Calculated properties

Within r2SCAN, the Co-Ga compound Co₃Ga₂ in P4/mmm, #123 is found to have a calculated bandgap of 0.00 eV.
Sr₁₀O₂₅P₆ in P3, #143 was studied in HSE06, where its calculated bandgap equals 4.26 eV.
CaRbPS₄ in P2₁/m, #11 was studied in HSE06, where its calculated bandgap equals 3.81 eV.
the calcium manganese zirconium fluoride Ca₃MnZr₄F₂₄ in Pm3̄m, #221 was studied in HSE06, where its calculated bandgap equals 6.27 eV.